Computed values

| crystal | space group | case | method | remark | result |
|---|---|---|---|---|---|
| InKTe2(110) | I4/mcm, No. 140 | top layer a half-occupied layer of K, then Te, from the bulk band edges | r²SCAN+rVV10 | - | valence band maximum below the vacuum level 3.57 eV |
| GaMgN(100) | P4/nmm, No. 129 | top layer GaMgN, then GaMgN | r2SCAN | - | E_vac − E_F 3.63 eV |
| Pb7SnTe8 | Fm-3m | neutral Pb vacancy, site 4a at 0 0 0, Pb-rich | r²SCAN+rVV10 | - | formation energy 1.29 eV |
| tiemannite (mercury selenide) | - | neutral selenium-site vacancy (V_Se), Se-rich | r²SCAN+rVV10 | ends as Hg on Se's site beside a vacancy of Hg | E_f (unrelaxed) 2.81 eV |
| boron carbide | Cm, No. 8 | chlorine replacing carbon (Cl_C), site 2a at 0.57 0 0.92 | r²SCAN with HSE06 band edges | further charges may be stable | number of unpaired electrons per defect of charge +3 0.00; number of unpaired electrons per defect of charge +2 1; number of unpaired electrons per defect of charge +1 0.00; number of unpaired electrons per defect of charge 0 1; number of unpaired electrons per defect of charge -2 1 |
| β-SrCN2 | R-3m | S on N's site | r²SCAN with HSE06 band edges | - | zero-phonon line (ZPL) for hole capture at q = -1 2.34 eV; relaxation energy for hole capture in charge state -1 1.50 eV; PL peak position for radiative hole capture by the -1 charge state 0.84 eV; PL band width W(300 K) for hole capture by the -1 state 0.67 eV |
| Al2Cu2S3Te(11-1) | C2, No. 5 | top layer Al, then 2 S, from the bulk band edges | r2SCAN | - | EA 3.59 eV |
| indium phosphide | - | nitrogen–vacancy defect pair (N_P–V_In) | HSE06 | N_P–v_In(+1) can rearrange into a lower defect; the host may rearrange around N_P–v_In(+1); N_P–v_In can rearrange into a lower defect; v_In can rearrange into a lower defect | E_b (> 0 is attractive) for E_F at midgap 0.47 eV |